| crystal | symmetry | case | method | remark | E − E(P3m1 order, 33% unlike pairs) [meV/atom] |
|---|---|---|---|---|---|
| MgCd2Se3 | P3m1 | P3m1 order with 17% unlike pairs | DFT (PBEsol) | doubtful: it includes the strain energy of another functional's geometry | -1.505 |
| CuPt-ordered Ga2PAs | No. 160 | - | GFN1-xTB (tight binding) | - | -3.746 |
| SnSiGe2 | No. 156 | P3m1 order with 17% unlike pairs | DFT (PBE) | - | -0.584 |
| cadmium zinc telluride (Cd2ZnTe3) | No. 186 | - | bond-order (force field) | - | 0.001 |
| gallium aluminum nitride (Ga2AlN3) | No. 156 | P3m1 order with 17% unlike pairs | PW91 | doubtful: it includes the strain energy of another functional's geometry | -0.036 |
| gallium aluminum indium phosphide (GaAlInP3) | No. 156 | P3m1 order with 50% unlike pairs | GFN1-xTB (tight binding) | - | -4.167 |
| magnesium zinc oxide (MgZn2O3) | No. 186 | - | DFT (PBEsol) | - | 0.290 |
| magnesium zinc oxide (Mg2ZnO3) | No. 156 | P3m1 order with 17% unlike pairs | DFT (PBE) | doubtful: it includes the strain energy of another functional's geometry | 3.354 |
| MgZnO2 | P3m1 | P3m1 order with 17% unlike pairs | MACE-MPA-0 (machine-learned potential) | - | 1.648 |
| CdZn2Se3 | P63mc | - | DFT (PBE) | - | 0.018 |
| gallium aluminum phosphide (Ga2AlP3) | No. 156 | P3m1 order with 17% unlike pairs | GFN1-xTB (tight binding) | - | 11.55 |
| mercury zinc telluride (HgZnTe2) | No. 160 | - | PET-MAD-S 1.6+D3(BJ) (machine-learned potential) | - | -0.799 |
| In3P2As | P3m1 | P3m1 order with 17% unlike pairs | GFN1-xTB (tight binding) | - | 2.071 |
| gallium aluminum nitride (GaAlN2) | No. 156 | P3m1 order with 50% unlike pairs | revPBE+D3(BJ) | doubtful: it includes the strain energy of another functional's geometry | 0.992 |
| cadmium mercury sulfide (CdHgS2) | No. 156 | P3m1 order with 50% unlike pairs | RPBE | - | 0.581 |
| Cd3SeTe2 | No. 156 | P3m1 order with 17% unlike pairs | DFT (PBE) | - | -0.994 |
| Cd2SSe | P3m1 | P3m1 order with 50% unlike pairs | Stillinger-Weber (force field) | - | 0.002 |
| gallium aluminum arsenide (GaAlAs2) | No. 156 | P3m1 order with 50% unlike pairs | GFN1-xTB (tight binding) | - | -8.073 |
| BiNaTeSe | No. 156 | P3m1 order with 67% unlike pairs | DFT (PBE) | - | -19.00 |